DFT-PBEsol gives a nanosheet of ordered GaSe0.5S0.5 (remark: doubtful: it includes the strain energy of another functional's geometry) an alloy formation energy referenced to the corresponding GaSe and GaS sheets of 2.875 meV atom⁻¹.